Y<sub>4</sub>NpS<sub>5</sub> (I4/mmm) / r2SCAN / mean atomic volume: 21.3 Å3/atom
In4SnBi (Pmma) / r2SCAN / minimum In–Sn interatomic distance: 3.03 angstrom / first-neighbor distance r(In–In): 3.04 angstrom / minimum In–Bi interatomic distance: 3.05 angstrom
Zr<sub>4</sub>ReZn<sub>3</sub> (P4/mmm) / r2SCAN / interband ε<sub>2</sub> at 3 eV: 19 / interband ε<sub>2</sub> at 5 eV: 9.8
La<sub>3</sub>Ni<sub>4</sub>Ga<sub>4</sub> (I-43m) / r2SCAN / density of electronic states at ε<sub>F</sub>: 0.57 per eV per atom